Calculated properties

Compound  Symmetry  Case  Functional  Result
Zn₂GaPN₄  #82  electrons  r²SCAN + SOC  thermopower at 900 K for a doping level of 1e+18 cm⁻³ -483 μV K⁻¹; thermopower at 900 K for a doping level of 1e+19 cm⁻³ -288 μV K⁻¹; thermopower at 900 K for a doping level of 1e+20 cm⁻³ -118 μV K⁻¹
BaCoOS  #63  at T = 600 K  DFT (r2SCAN)  median MFP of heat-carrying phonons 11 nm; median vg (heat carriers) 2.3 km/s; median relaxation time τ of the heat carriers 4.4 ps
BaHfF₆  #67  holes  r²SCAN + SOC  thermopower at 600 K for a doping level of 1e+18 cm⁻³ 799 μV K⁻¹; thermopower at 600 K for a doping level of 1e+19 cm⁻³ 601 μV K⁻¹; thermopower at 600 K for a doping level of 1e+20 cm⁻³ 403 μV K⁻¹; thermopower at 600 K for a doping level of 1e+21 cm⁻³ 214 μV K⁻¹
Ca₂IrPdZn  #44  -  DFT (r2SCAN)  average volume per atom 20.6 Å³ per atom